compound  symmetry  method  result
Pd₈Al₂Sn  C2/m  DFT-r2SCAN  CIELAB lightness L* 81; color coordinate a* 0.00; b* value 6; chroma in the CIE L*a*b* colour space 6
C₃₀H₂₄CuN₆O₁₀S₂  P1̄  r²SCAN + spin-orbit coupling  Cu orbital moment for magnetization along [0.48 0.34 1] 0.020 μB; Cu orbital moment for magnetization along [−0.81 1 −0.07] 0.022 μB
Zr2NiIr3Si4  P-4m2  DFT-r2SCAN  cell volume per atom 15.3 Å³/atom
Mg₂CoPt₉  P4/mmm  DFT-r2SCAN  ρλ along the worst axis 14.0 ×10⁻¹⁶ Ω m²